GGA-PBEsol gives ordered TiSe1.25Te0.75 (Pm) (remark: doubtful: it includes the strain energy of another functional's geometry) a formation energy per atom of -0.87 eV atom⁻¹.
GGA-PBEsol gives GaAlO3 (R32) (R32 atomic arrangement with 88% mixed pairs) a formation energy per atom of -2.54 eV atom⁻¹.
r²SCAN predicts that Ge3C (P2_1/m) has a formation energy per atom of 0.85 eV atom⁻¹.
PET-OMat-S (machine-learned potential) predicts that In4BP3As2 (R3m) has a formation energy per atom of 0.05 eV atom⁻¹.
PET-OMat-S (machine-learned potential) gives VSi2C2Sn (P3m1) a formation energy per atom of 0.24 eV atom⁻¹.
GGA-PBE gives MnCdTe2 (P-3m1) (remark: doubtful) a formation energy per atom of -0.13 eV atom⁻¹.
r²SCAN gives ordered Mg7Al0.5Ga0.5 (Amm2) (remark: doubtful: it includes the strain energy of another functional's geometry) a formation energy per atom of 0.00 eV atom⁻¹.
GGA-PBEsol predicts that TlVC2 (R3m) has a formation energy per atom of 0.99 eV atom⁻¹.
PET-OMAD-S (machine-learned potential) gives ordered InP0.5Sb0.5 (Pmm2) a formation energy per atom of -0.10 eV atom⁻¹.
PET-OMAD-S (machine-learned potential) predicts that W3Ag (P2/m) has a formation energy per atom of 0.44 eV atom⁻¹.
GGA-PBE gives V3GeTe5Se (Fmm2) a formation energy per atom of -0.25 eV atom⁻¹.
GGA-PBEsol gives TiNbNi4 (F-43m) a formation energy per atom of -0.28 eV atom⁻¹.
PET-OMAD-S (machine-learned potential) gives PbGe2 (P3m1) a formation energy per atom of 0.20 eV atom⁻¹.
GGA-PBE predicts that rocksalt scandium nitride has a formation energy per atom of -1.92 eV atom⁻¹. In the lab, it shows a formation enthalpy of -68 kcal/mol (298 K).
GGA-PBEsol gives PtPdSi (Amm2) a formation energy per atom of -0.74 eV atom⁻¹.
PET-MAD-S 1.6 (machine-learned potential) gives Hg2PbP2 (P-4m2) a formation energy per atom of 0.31 eV atom⁻¹.
GGA-PBEsol gives ordered NiGe0.5Si0.5 (P2_1) a formation energy per atom of -0.35 eV atom⁻¹.
rev-vdW-DF2 gives ordered WZrSe3.5Te0.5 (P3m1) a formation energy per atom of -0.76 eV atom⁻¹.
r²SCAN predicts that ScYN2 (P4/mmm) has a formation energy per atom of -2.03 eV atom⁻¹.
PBE+U gives KCr2Mn6O16 (P-1) a formation energy per atom of -1.97 eV atom⁻¹.
GGA-PBE predicts that InSb-IV (Cmcm) (remark: doubtful: it includes the strain energy of another functional's geometry) has a formation energy per atom of 0.01 eV atom⁻¹. Experiment gives InSb (cubic, F-43m) a formation enthalpy of -30.5 kJ/mol (298 K).
PET-OMat-S (machine-learned potential) predicts that ordered Hf0.5Zr0.5 (Pm-3m) has a formation energy per atom of 0.15 eV atom⁻¹.
GGA-PBEsol predicts that La2PtZnGe2 (P-6m2) has a formation energy per atom of -0.89 eV atom⁻¹.
LDA predicts that BiMnO3 (Pm-3m) (remark: doubtful: it includes the strain energy of another functional's geometry) has a formation energy per atom of -1.53 eV atom⁻¹.
GGA-PBE gives BaPbHf2O6 (Pmm2) (remark: doubtful: it includes the strain energy of another functional's geometry) a formation energy per atom of -2.91 eV atom⁻¹.
LDA predicts that half-Heusler ZrCoBi has a formation energy per atom of -0.48 eV atom⁻¹.
GGA-PBEsol gives ordered PtNiGe0.5Si1.5 (Pm) a formation energy per atom of -0.58 eV atom⁻¹.
MACE-MPA-0 (machine-learned potential) predicts that BaAuInAs2 (P3m1) has a formation energy per atom of -0.59 eV atom⁻¹.
vdW-DF gives Au5PdSn6 (P-3m1) a formation energy per atom of -0.10 eV atom⁻¹.
r²SCAN gives Ca2La (Fd-3m) a formation energy per atom of 0.26 eV atom⁻¹.
GGA-PBE predicts that Ni5Ga2P (Pbam) has a formation energy per atom of -0.39 eV atom⁻¹.
GGA-PBEsol gives WNbC (R3m) a formation energy per atom of -0.26 eV atom⁻¹.